crystal, space group, case, method, calculated energy gap [eV]
SrLaCuO4, Cmmm, -, r²SCAN+rVV10, 0.00
NaLaZr2O6, P4/mmm, -, PBE, 3.20
Sc₂AlN₃, "Immm, no. 71", -, HSE06, 1.60
CdMg3O4, P-4m2, -, PBEsol+U, 1.68
SnSi3C4, P-43m, "+1.6% uniaxial strain along [111], other dimensions held", GFN1-xTB (tight binding), 2.08
TaCo₂Ag, "P4/mmm, no. 123", -, PBEsol, 0.00
Ti₅C₂N₃, "I4/mmm, no. 139", -1.5% [001] uniaxial strain, PBE, 0.00
InGa₂Al₂As₅, "Cm, no. 8", -, HSE06@PBE, 1.50
HfSi₃C₄, "P3m1, no. 156", pressure: 5 GPa, HSE06@PBE, 1.74
Li3Mg5, P3m1, on the lattice of Li3Ag5, PBEsol, 0.00
Cs2LiBiBr6, Fm-3m, +1% uniaxial strain along [111], PBE0@PBE, 4.38
TiNiGe2, Pmn21, -1.5% uniaxial strain along [100], PBE, 0.00